First-principles data

[N12] TlCu2InCl6 (space group R-3), -0.75% uniaxial strain along [11-20]: calculated band gap = 1.47 eV
[PBEsol+U] Mn2SeTe (space group Cm): magnetic moment per atom = 0.00 μB per atom
[MN15-L] GaNiZr (space group P-62m): mean density of states in a window of roughly ±0.2 eV centred on E_F = 0.417 states/eV per atom
[MACE-MPA-0 (machine-learned potential)] TlPd2La2 (space group P4/mbm): atomic volume = 25.5 Å^3/atom
[r2SCAN+D3(BJ)] ZrHf4S6Se4 (space group P3m1) (remark: doubtful: the result may have an error that comes from the set-up or the analysis): electron band mass = 0.65 m₀
[GGA-PBEsol] zinc tin diarsenide (space group Cm) (remark: doubtful: it relaxed to a cell whose proportions differ from the given one's by over 8%): enthalpy of formation = -0.12 eV atom⁻¹ [measured: ZnSnAs2 (I-42d): formation enthalpy -58.6 kJ/mol]
[GGA-PBEsol] CaLiH3 (space group Pm-3m) (remark: without LO-TO splitting): highest-frequency Γ mode without LO–TO splitting = 1261 cm-1
[GGA-PBEsol] Cu3AgPd2 (space group I4/mmm), ordered, space group I4/mmm, 67% unlike pairs: enthalpy of formation = -0.07 eV atom⁻¹
[HSE] Al4BNP4 (space group R3m): calculated minimum vertical band gap = 1.288 eV
[PET-OMat-S (machine-learned potential)] Al5Cu2Ni2Ru (space group P4mm) (remark: without LO-TO splitting): highest-frequency Γ mode without LO–TO splitting = 394 cm-1
[WC] Na3SeO4F (space group I4/mcm): electron band mass = 0.58 m₀
[M05-2X] Sr4Ag4AsPBi2 (space group P3m1) (remark: doubtful): calculated band gap = 2.06 eV
[GGA-PBEsol] chromium monoxide (space group P4_2/mmc), (001)-plane biaxial strain: -2.4%, cell clamped out of plane (remark: doubtful: the gap is so narrow that the bands may be inverted): electron band mass = 0.48 m₀
[GGA-PBEsol] carborundum (space group P3m1), under uniaxial strain of -1% in the [1-100] direction: hole effective mass (harmonic mean over directions) = 0.641 m₀, median ħω of optical transitions = 7.221 eV, E_strained − E_unstrained = 1.534 meV/atom, applied uniaxial stress (σ > 0 for tension) = -4.694 GPa [measured: unstrained SiC (6H, P63mc): hole mass 1 m_e]
[GGA-PBEsol] Pt4NiCu3 (space group P4/mmm), +3% uniaxial strain along [100]: atomic volume = 13.2 Å^3/atom
[GLLB-SC] AlGaZnS4 (space group I-4): electron band mass = 0.29 m₀